Ge(110) surface with Cl termination, neutral Al atom on Ge's site, 1.36 nm² slab cell; r2SCAN+rVV10 (remark: includes a rearrangement of the surface; includes the strain of a crowded layer); mean length of the Al atom's bonds to the host (in the top atomic layer, without that site's Cl): 2.50 Å